DFT results

Rb$_2$CdNp$_3$O$_{12}$ (space group C2/c) by r2SCAN shifted to the HSE06 gap → refractive index n for 589 nm light polarised nearly normal to the b–c plane 1.98, refractive index n for 589 nm light polarised at 3° to the c axis 2.04, refractive index n along [010] at λ = 589 nm 2.05
okayamalite (Ca$_2$SiB$_2$O$_7$) by r2SCAN shifted to the HSE06 gap → n$_o$(589 nm) 1.71, c-axis refractive index at 589 nm 1.72
TlV$_3$O$_8$ (space group P2$_1$/m) by r2SCAN shifted to the HSE06 gap → refractive index n for 589 nm light polarised at 13° to the c axis 2.29, refractive index n along [010] at λ = 589 nm 2.45, n(589 nm) at 21° from the a axis 2.49
Tl2PuGeSe4 (space group P2/m) by r2SCAN+rVV10 shifted to the HSE06 gap → n(589 nm) at 17° from the a axis 3.53, refractive index n along [010] at λ = 589 nm 3.91, refractive index n for 589 nm light polarised at 34° to the c axis 4.05
LaInPO (space group R$\bar{3}$m) by r2SCAN shifted to the HSE06 gap → n$_o$(589 nm) 3.11, c-axis refractive index at 589 nm 3.46
K$_3$TlFe$_2$Cl$_9$ (space group Cm) by r2SCAN+U+rVV10 shifted to the HSE06 gap → refractive index n along [010] at λ = 589 nm 2.32, index of refraction along a at a wavelength of 589 nm 2.39, c-axis refractive index at 589 nm 2.61
RbKCdBr4 (space group P21/m) by r2SCAN+rVV10 shifted to the HSE06 gap → refractive index n along [010] at λ = 589 nm 1.74, index of refraction along a at a wavelength of 589 nm 1.76, index of refraction at 589 nm for light polarized perpendicular to the ab-plane 1.76
YTaPd2Sn2 (space group Pmn21) by r2SCAN shifted to the HSE06 gap → index of refraction along a at a wavelength of 589 nm 5.24, refractive index n along [010] at λ = 589 nm 5.17, c-axis refractive index at 589 nm 4.76
Rb2NbOF5 (space group I4mm) by r2SCAN shifted to the HSE06 gap → n$_o$(589 nm) 1.49, c-axis refractive index at 589 nm 1.60
Ca$_4$Bi$_2$O$_9$ (space group P$\bar{3}$c1) by r2SCAN shifted to the HSE06 gap → n$_o$(589 nm) 2.09, c-axis refractive index at 589 nm 2.03
KWF5 (space group C2/c) by r2SCAN+U shifted to the HSE06 gap → c-axis refractive index at 589 nm 1.45, refractive index n along [010] at λ = 589 nm 1.48, refractive index n at 589 nm for polarisation normal to (100) 1.49
C13H8Br3CuN2O (space group Pc) by r2SCAN+rVV10 shifted to the HSE06 gap → n(589 nm) at 33° from the a axis 1.78, refractive index n along [010] at λ = 589 nm 2.16, refractive index n for 589 nm light polarised at 45° to the c axis 2.27
LiNbSeS (space group P-3m1) by r2SCAN shifted to the HSE06 gap → n$_o$(589 nm) 5.21, c-axis refractive index at 589 nm 3.33
Zn2Se3O8 (space group C2/c) by r2SCAN shifted to the HSE06 gap → n(589 nm) at 50° from the a axis 1.84, refractive index n along [010] at λ = 589 nm 1.86, refractive index n for 589 nm light polarised at 38° to the c axis 2.03
C$_6$H$_4$CsNO$_3$ (space group P2$_1$/c) by r2SCAN+rVV10 shifted to the HSE06 gap → refractive index (589 nm, nearly ⊥ ab plane) 1.58, refractive index n along [010] at λ = 589 nm 1.87, n(589 nm) at 5° from the a axis 1.92
GaBF$_4$ (space group I$\bar{4}$2m) by r2SCAN shifted to the HSE06 gap → n$_o$(589 nm) 1.54, c-axis refractive index at 589 nm 1.55
Os$_2$OCl$_8$ (space group C2/m) by r2SCAN+rVV10 shifted to the HSE06 gap → n(589 nm) at 29° from the a axis 2.64, refractive index n along [010] at λ = 589 nm 2.96, refractive index n for 589 nm light polarised at 36° to the c axis 3.71
C12H8Br2CoN4 (space group Pnnm) by r2SCAN+rVV10 shifted to the HSE06 gap → index of refraction along a at a wavelength of 589 nm 1.89, refractive index n along [010] at λ = 589 nm 2.00, c-axis refractive index at 589 nm 1.62
AcMgGeCl (space group R$\bar{3}$m) by r2SCAN+rVV10 shifted to the HSE06 gap → n$_o$(589 nm) 4.44, c-axis refractive index at 589 nm 4.39
Pr$_3$WO$_6$Cl$_3$ (space group P6$_3$/m) by r2SCAN shifted to the HSE06 gap → n$_o$(589 nm) 2.10, c-axis refractive index at 589 nm 2.19
C$_8$H$_{18}$Cl$_4$N$_2$O$_4$Pt (space group P2$_1$/c) by r2SCAN+rVV10 shifted to the HSE06 gap → n(589 nm) at 55° from the a axis 1.72, refractive index n along [010] at λ = 589 nm 1.76, refractive index n for 589 nm light polarised at 20° to the c axis 1.81
Fe$_3$VSe$_4$ (space group P$\bar{4}$) by r2SCAN shifted to the HSE06 gap → n$_o$(589 nm) 4.03, c-axis refractive index at 589 nm 4.38
NH4InBr4 (space group I41/a) by r2SCAN+rVV10 shifted to the HSE06 gap → n$_o$(589 nm) 1.84, c-axis refractive index at 589 nm 1.83
C$_{24}$H$_{12}$B$_2$N$_4$S$_4$ (space group P$\bar{1}$) by r2SCAN+rVV10 shifted to the HSE06 gap → refractive index at 589 nm for light polarized at 55° to b 1.59, refractive index n for 589 nm light polarised at 32° to the c axis 3.58, n(589 nm) at 16° from the a axis 2.18
LaSbS2Br2 (space group P21/c) by r2SCAN+rVV10 shifted to the HSE06 gap → refractive index n along [010] at λ = 589 nm 2.52, refractive index n for 589 nm light polarised at 5° to the c axis 2.53, refractive index n for 589 nm light polarised nearly normal to the b–c plane 2.59
BaSrAg$_2$As$_2$ (space group P$\bar{3}$m1) by r2SCAN+rVV10 shifted to the HSE06 gap → n$_o$(589 nm) 4.23, c-axis refractive index at 589 nm 3.99
Cd$_3$SnS$_2$F$_6$ (space group C2/m) by r2SCAN shifted to the HSE06 gap → refractive index n for 589 nm light polarised at 41° to the c axis 1.87, refractive index n along [010] at λ = 589 nm 1.96, n(589 nm) at 45° from the a axis 2.03
RaMn$_2$O$_3$ (space group Immm) by r2SCAN+U shifted to the HSE06 gap → index of refraction along a at a wavelength of 589 nm 2.10, refractive index n along [010] at λ = 589 nm 2.10, c-axis refractive index at 589 nm 2.13
Bi(CO$_3$)F (space group P$\bar{6}$2m) by r2SCAN shifted to the HSE06 gap + spin-orbit coupling → n$_o$(589 nm) 2.02, c-axis refractive index at 589 nm 2.27
CdInGaTe$_2$Se$_2$ (space group C2) by r2SCAN+rVV10 shifted to the HSE06 gap → refractive index n along [010] at λ = 589 nm 3.10, n(589 nm) at 11° from the a axis 3.11, refractive index n for 589 nm light polarised at 33° to the c axis 3.19
LaGd3V4O16 (space group C222) by r2SCAN shifted to the HSE06 gap → index of refraction along a at a wavelength of 589 nm 2.20, refractive index n along [010] at λ = 589 nm 2.03, c-axis refractive index at 589 nm 2.03
Na2Ca3PuS6 (space group C2/m) by r2SCAN shifted to the HSE06 gap → refractive index n for 589 nm light polarised at 13° to the c axis 2.35, refractive index n along [010] at λ = 589 nm 2.34, n(589 nm) at 33° from the a axis 2.37